First-principles data

MoO2I2 [C2/c], at 6 GPa by r²SCAN+rVV10 -> lattice parameter a 16.16 Å, cell parameter along the b axis 3.816 Å, c-axis lattice parameter 7.337 Å, crystal density 5.754 g/cm3, average nearest-neighbor distance ⟨dNN⟩ 2.134 Å, shortest O–neighbor distance in the first coordination shell 1.736 Å
germanium disulfide [No. 136] by r²SCAN -> lattice parameter a 5.938 Å, c-axis lattice parameter 3.432 Å, crystal density 3.753 g/cm3, average nearest-neighbor distance ⟨dNN⟩ 2.325 Å, average bond length from Ge to its 6 closest atoms 2.427 Å [lab value: GeS2 (orthorhombic, Fdd2): density 2.94 g/cm³ (287 K)]
B1 In1 N1 P1 [No. 160] by r²SCAN -> lattice parameter a 3.377 Å, c-axis lattice parameter 16.91 Å, crystal density 5.090 g/cm3, average nearest-neighbor distance ⟨dNN⟩ 1.816 Å, shortest B–neighbor distance in the first coordination shell 1.524 Å, maximum distance from B to its first-shell neighbors 1.524 Å
ordered Ga₀.₂Al₀.₈N [No. 87], external pressure of 16 GPa by r²SCAN -> lattice parameter a 6.333 Å, c-axis lattice parameter 4.002 Å, crystal density 5.124 g/cm3, average nearest-neighbor distance ⟨dNN⟩ 1.974 Å, shortest Ga–neighbor distance in the first coordination shell 2.001 Å, maximum distance from Ga to its first-shell neighbors 2.045 Å
MgGeP2 [I-42d], +0.8% uniaxial strain along [001] by r²SCAN -> lattice parameter a 5.749 Å, c-axis lattice parameter 10.70 Å, crystal density 2.984 g/cm3, average nearest-neighbor distance ⟨dNN⟩ 2.386 Å, shortest Mg–neighbor distance in the first coordination shell 2.540 Å, maximum distance from Mg to its first-shell neighbors 2.540 Å [lab value: unstrained MgGeP2 (sphalerite, F-43m): density 2.92 g/cm³ (298 K, X-ray)]
Ta4Au [Fmmm], -2% biaxial strain in the (010) plane by r²SCAN -> lattice parameter a 3.363 Å, cell parameter along the b axis 4.654 Å, c-axis lattice parameter 22.32 Å, crystal density 17.51 g/cm3, average nearest-neighbor distance ⟨dNN⟩ 2.781 Å, shortest Ta–neighbor distance in the first coordination shell 2.777 Å
Si2GeSn [P3m1] by r²SCAN -> lattice parameter a 4.055 Å, c-axis lattice parameter 6.759 Å, crystal density 4.270 g/cm3, average nearest-neighbor distance ⟨dNN⟩ 2.454 Å, shortest Sn–neighbor distance in the first coordination shell 2.560 Å, maximum distance from Sn to its first-shell neighbors 2.608 Å
Ag2 Cd1 S2 Te2 Ti1 [No. 42] by r²SCAN -> lattice parameter a 8.347 Å, cell parameter along the b axis 8.751 Å, c-axis lattice parameter 12.03 Å, crystal density 5.255 g/cm3, average nearest-neighbor distance ⟨dNN⟩ 2.473 Å
F6 Hg1 Na1 Rb1 [No. 149] by r²SCAN -> lattice parameter a 5.833 Å, crystal density 4.033 g/cm3, average nearest-neighbor distance ⟨dNN⟩ 2.184 Å
Al1 B3 Ga1 N5 [No. 160], external pressure of 20 GPa by HSE -> lattice parameter a 2.732 Å, c-axis lattice parameter 33.91 Å, crystal density 4.527 g/cm3, average nearest-neighbor distance ⟨dNN⟩ 1.593 Å, shortest B–neighbor distance in the first coordination shell 1.480 Å, maximum distance from B to its first-shell neighbors 1.656 Å
Ag3 Ba2 Li1 Y2 [No. 107], [001] axis strained uniaxially by -0.5% by r²SCAN -> lattice parameter a 5.426 Å, c-axis lattice parameter 15.71 Å, crystal density 5.623 g/cm3, average nearest-neighbor distance ⟨dNN⟩ 3.183 Å, shortest Ag–neighbor distance in the first coordination shell 3.045 Å, maximum distance from Ag to its first-shell neighbors 3.840 Å
As5 B2 Ga2 In1 [No. 160], external pressure of 1.5 GPa by r²SCAN -> lattice parameter a 3.796 Å, c-axis lattice parameter 47.54 Å, crystal density 5.462 g/cm3, average nearest-neighbor distance ⟨dNN⟩ 2.241 Å, shortest In–neighbor distance in the first coordination shell 2.507 Å, maximum distance from In to its first-shell neighbors 2.579 Å
Ba1 Si1 Sr1 [No. 216] by r²SCAN -> lattice parameter a 7.838 Å, crystal density 3.490 g/cm3, average nearest-neighbor distance ⟨dNN⟩ 3.394 Å
Al1 B2 N2 P1 [No. 119], [001] axis strained uniaxially by +3% by r²SCAN -> lattice parameter a 2.959 Å, c-axis lattice parameter 13.01 Å, crystal density 3.136 g/cm3, average nearest-neighbor distance ⟨dNN⟩ 1.780 Å, shortest B–neighbor distance in the first coordination shell 1.723 Å, maximum distance from B to its first-shell neighbors 1.916 Å
ordered MgS₀.₂Se₀.₈ [No. 139], biaxial ε∥ = +1.5%, (001) plane by r²SCAN -> lattice parameter a 3.894 Å, c-axis lattice parameter 26.85 Å, crystal density 3.830 g/cm3, average nearest-neighbor distance ⟨dNN⟩ 2.653 Å, shortest Se–neighbor distance in the first coordination shell 2.645 Å, maximum distance from Se to its first-shell neighbors 2.760 Å
gallium tantalate [No. 65] by r²SCAN -> lattice parameter a 6.485 Å, cell parameter along the b axis 6.672 Å, c-axis lattice parameter 3.034 Å, crystal density 7.962 g/cm3, average nearest-neighbor distance ⟨dNN⟩ 1.981 Å, shortest Ta–neighbor distance in the first coordination shell 1.973 Å